r²SCAN gives tetragonal NbNi12Sb3 (P4/mmm, #123) a Sb 5p electron count per atom (filled states) of 3.6 and a Sb 5p-band center vs. E_F (occupied states) of -5.42 eV.
r²SCAN gives orthorhombic In6MgNi6 (Immm, #71) a Ni 3d electron count per atom (filled states) of 8.9, a Ni 3d-band center vs. E_F (occupied states) of -1.74 eV, an In 5s electron count per atom (filled states) of 1.2, an In 5s-band center vs. E_F (occupied states) of -6.02 eV, an In 5p electron count per atom (filled states) of 2.4 and an In 5p-band center vs. E_F (occupied states) of -3.71 eV.
r²SCAN gives tetragonal Al3Ca2Ga4Mg (P-4m2, #115) a Ga 4s electron count per atom (filled states) of 1.2, a Ga 4s-band center vs. E_F (occupied states) of -6.66 eV, a Ga 4p electron count per atom (filled states) of 2.7, a Ga 4p-band center vs. E_F (occupied states) of -2.86 eV, an Al 3p electron count per atom (filled states) of 2.3 and an Al 3p-band center vs. E_F (occupied states) of -3.52 eV.
r²SCAN predicts that rhombohedral Ag3F3O3W (R3, #146) has an Ag 4d electron count per atom (filled states) of 9.9, an occupied Ag 4d band center relative to the valence band maximum of -1.36 eV, a W 5d electron count per atom (filled states) of 3.1, an occupied W 5d band center relative to the valence band maximum of -5.17 eV, an O 2p electron count per atom (filled states) of 4.8 and an occupied O 2p band center relative to the valence band maximum of -3.45 eV.
r²SCAN predicts that tetragonal InRh4Sc5 (P4/mmm, #123) has a Sc 3d electron count per atom (filled states) of 1.8, a Sc 3d-band center vs. E_F (occupied states) of -2.57 eV, a Rh 4d electron count per atom (filled states) of 8.4, a Rh 4d-band center vs. E_F (occupied states) of -2.96 eV, an In 5s electron count per atom (filled states) of 1.2 and an In 5s-band center vs. E_F (occupied states) of -6.04 eV.
r²SCAN gives Sr2Pt4In3Ge (P-4m2) a Ge 4s electron count per atom (filled states) of 1.6, a Ge 4s-band center vs. E_F (occupied states) of -8.57 eV, a Ge 4p electron count per atom (filled states) of 2.9 and a Ge 4p-band center vs. E_F (occupied states) of -3.14 eV.
r2SCAN+U predicts that monoclinic O6PuTlV (C2, #5) has a Tl 6s electron count per atom (filled states) of 1.9, an occupied Tl 6s band center relative to the valence band maximum of -2.16 eV, a Tl 6p electron count per atom (filled states) of 0.4, an occupied Tl 6p band center relative to the valence band maximum of -2.66 eV, a Pu 6d electron count per atom (filled states) of 1.5 and an occupied Pu 6d band center relative to the valence band maximum of -3.61 eV.
r²SCAN predicts that HfNiRhIn (F-43m) has a Hf 5d electron count per atom (filled states) of 3.0, a Hf 5d-band center vs. E_F (occupied states) of -2.94 eV, a Ni 3d electron count per atom (filled states) of 8.9, a Ni 3d-band center vs. E_F (occupied states) of -2.09 eV, a Rh 4d electron count per atom (filled states) of 8.4 and a Rh 4d-band center vs. E_F (occupied states) of -2.89 eV.
r²SCAN predicts that Y5Mg4Pd2 (Pbam) has an Y 4d electron count per atom (filled states) of 2.3, an Y 4d-band center vs. E_F (occupied states) of -1.47 eV, a Pd 4d electron count per atom (filled states) of 9.3 and a Pd 4d-band center vs. E_F (occupied states) of -3.54 eV.
r²SCAN gives orthorhombic In6Sc5Y (Immm, #71) an Y 4d electron count per atom (filled states) of 2.3, an Y 4d-band center vs. E_F (occupied states) of -1.94 eV, a Sc 3d electron count per atom (filled states) of 1.9, a Sc 3d-band center vs. E_F (occupied states) of -1.40 eV, an In 5s electron count per atom (filled states) of 1.1 and an In 5s-band center vs. E_F (occupied states) of -5.89 eV.
r²SCAN gives tetragonal C4O4Pb (I41/amd, #141) a Pb 6s electron count per atom (filled states) of 2.0, an occupied Pb 6s band center relative to the valence band maximum of -5.11 eV, a Pb 6p electron count per atom (filled states) of 0.8, an occupied Pb 6p band center relative to the valence band maximum of -4.14 eV, a C 2p electron count per atom (filled states) of 2.3 and an occupied C 2p band center relative to the valence band maximum of -5.13 eV.
r²SCAN predicts that tetragonal AgCa3Sn12 (P4/mmm, #123) has an Ag 4d electron count per atom (filled states) of 9.9, an Ag 4d-band center vs. E_F (occupied states) of -4.78 eV, a Sn 5s electron count per atom (filled states) of 1.7, a Sn 5s-band center vs. E_F (occupied states) of -6.74 eV, a Sn 5p electron count per atom (filled states) of 2.6 and a Sn 5p-band center vs. E_F (occupied states) of -2.93 eV.
r2SCAN+U predicts that monoclinic Ba2MoNdO6 (C2/m, #12) has an O 2p electron count per atom (filled states) of 5.0 and an occupied O 2p band center relative to the valence band maximum of -3.27 eV.
r²SCAN predicts that Sr2Au4Zn3Ga (P-4m2) has an Au 5d electron count per atom (filled states) of 9.8, an Au 5d-band center vs. E_F (occupied states) of -4.88 eV, a Zn 3d electron count per atom (filled states) of 10, a Zn 3d-band center vs. E_F (occupied states) of -7.54 eV, a Ga 4s electron count per atom (filled states) of 1.6 and a Ga 4s-band center vs. E_F (occupied states) of -6.24 eV.
r²SCAN predicts that monoclinic F4SrZn (P21/c, #14) has a Zn 3d electron count per atom (filled states) of 10, an occupied Zn 3d band center relative to the valence band maximum of -2.91 eV, a F 2p electron count per atom (filled states) of 5.8 and an occupied F 2p band center relative to the valence band maximum of -2.42 eV.
r2SCAN+rVV10 predicts that BaSrMnTe3 (Pnma) has a Ba 5p electron count per atom (filled states) of 6.0, an occupied Ba 5p band center relative to the valence band maximum of -13.19 eV, a Mn 3d electron count per atom (filled states) of 5.4, an occupied Mn 3d band center relative to the valence band maximum of -2.93 eV, a Te 5s electron count per atom (filled states) of 1.8 and an occupied Te 5s band center relative to the valence band maximum of -10.28 eV.
r2SCAN+rVV10 predicts that triclinic C12H16Cl2CuN4O8 (P-1, #2) has a N 2p electron count per atom (filled states) of 3.8, an occupied N 2p band center relative to the valence band maximum of -5.59 eV, a H 1s electron count per atom (filled states) of 0.6, an occupied H 1s band center relative to the valence band maximum of -6.31 eV, a Cu 3d electron count per atom (filled states) of 9.3 and an occupied Cu 3d band center relative to the valence band maximum of -2.26 eV.
r²SCAN gives hexagonal CuSmSn (P63/mmc, #194) a Sm 5d electron count per atom (filled states) of 2.2, a Sm 5d-band center vs. E_F (occupied states) of -2.33 eV, a Cu 3d electron count per atom (filled states) of 9.7, a Cu 3d-band center vs. E_F (occupied states) of -3.15 eV, a Sn 5s electron count per atom (filled states) of 1.4 and a Sn 5s-band center vs. E_F (occupied states) of -7.83 eV.
r2SCAN+rVV10 predicts that Cm2Br5 (P21/m) has a Cm 6d PDOS per atom integrated over occupied states of 2.0, a Cm 5f PDOS per atom integrated over occupied states of 7.1, an ε_5f − E_VBM (Cm, occupied states) of -4.59 eV, a Br 4p electron count per atom (filled states) of 5.3 and an occupied Br 4p band center relative to the valence band maximum of -4.56 eV.
r²SCAN predicts that orthorhombic Ge2Ir2Ta (Pnnm, #58) has a Ta 5d electron count per atom (filled states) of 4.0, a Ta 5d-band center vs. E_F (occupied states) of -3.30 eV, an Ir 5d electron count per atom (filled states) of 7.9, an Ir 5d-band center vs. E_F (occupied states) of -3.99 eV, a Ge 4s electron count per atom (filled states) of 1.4 and a Ge 4s-band center vs. E_F (occupied states) of -9.75 eV.
r²SCAN predicts that ZrNb2Pd9 (I4/mmm) has a Zr 4d electron count per atom (filled states) of 2.8, a Zr 4d-band center vs. E_F (occupied states) of -2.95 eV, a Nb 4d electron count per atom (filled states) of 4.0, a Nb 4d-band center vs. E_F (occupied states) of -3.04 eV, a Pd 4d electron count per atom (filled states) of 9.2 and a Pd 4d-band center vs. E_F (occupied states) of -3.37 eV.
r²SCAN predicts that CaMg3Cu2 (P6/mmm) has a Cu 3d electron count per atom (filled states) of 9.9 and a Cu 3d-band center vs. E_F (occupied states) of -3.03 eV.
r2SCAN+rVV10 predicts that orthorhombic NaAgC5O5·2H2O (Pbcm, #57) has an Ag 4d electron count per atom (filled states) of 9.9, an occupied Ag 4d band center relative to the valence band maximum of -1.81 eV, a H 1s electron count per atom (filled states) of 0.4, an occupied H 1s band center relative to the valence band maximum of -7.53 eV, a C 2p electron count per atom (filled states) of 2.2 and an occupied C 2p band center relative to the valence band maximum of -6.51 eV.
r2SCAN+rVV10 gives C8H16N2O6S (C2/c) a N 2p electron count per atom (filled states) of 4.0, an occupied N 2p band center relative to the valence band maximum of -7.08 eV, a S 3p electron count per atom (filled states) of 3.7 and an occupied S 3p band center relative to the valence band maximum of -2.87 eV.